transition-state theory on HSE06-D3(BJ)//r2SCAN+rVV10 run on a-SiO2 with a surface OH coverage of 4.1 per nm², reaction benzaldehyde → C7H6O* (in which the surface's O-Si bond parts), 10 Pa gas pressure, 1.45 nm² cell (remark: r2SCAN+rVV10 missed its lab check on sticking probabilities; one patch of a glass that a learned potential made; the slab has a lower form) finished: log10 of the net rate per site in s⁻¹ at 150 °C, ignoring competing reactions = -13.6, log10 of the net rate per site in s⁻¹ at 250 °C, ignoring competing reactions = -10.1, log10 of the net rate per site in s⁻¹ at 350 °C, ignoring competing reactions = -8.8, log10 of the net rate per site in s⁻¹ at 450 °C, ignoring competing reactions = -7.8